LiH5TeO6 (P1) was studied in r2SCAN+rVV10, where its volume per atom equals 8 Å³ per atom.

Li2HfO3 (C2/c) was studied in r²SCAN, where its E_f equals -3.0 eV per atom. Experimentally, it has a formation enthalpy of -3.0644 eV/atom (monoclinic, 298 K).

SrAlNbO5 (C2/c) was studied in r²SCAN, where its volume per atom equals 13 Å³ per atom.

Within r2SCAN+U, Co19O20 (P1) is found to have a maximum local magnetic moment of 2.71 Bohr magnetons, a saturation magnetic polarisation Js of 0.22 T and an energy gain of the FM state over the most stable alternative spin configuration of -90 meV per magnetic atom.

Within r2SCAN+rVV10, Rb2TeS2 (Pmmn) is found to have a calculated min. direct gap of 1.31 eV.

HgZnGeSe4 (I-4) was studied in r2SCAN+rVV10, where its calculated band gap equals 1.1 eV.

Mg2BeP2 (I41/acd) was studied in r²SCAN, where its calculated min. direct gap equals 1.45 eV.

Within r²SCAN, KSnAs (P-43m) is found to have a net magnetization of 0.0 Bohr magnetons per atom.